fluorinated monoclinic HfO2(-111), with 18.3 F per nm², surface Hf atom (bonded to 4 F and 4 O; 2.3 Å below the adsorbate-free surface's top heavy atom) beside intact adsorbed EtOH, coverage 0.76 per nm² | r²SCAN ΔSCF on r²SCAN+rVV10 geometries (remark: its lab check passed, but had no case like this; the surface is metastable, as it has a lower form; its calibration, in a metal, may not carry over; a bond of the surface opens; less sure for a transition metal in a compound) | Hf 4f7/2 XPS peak position on a binding-energy scale zeroed at the adsorbate-free surface's vacuum level and calibrated with one measured line: 24.86 eV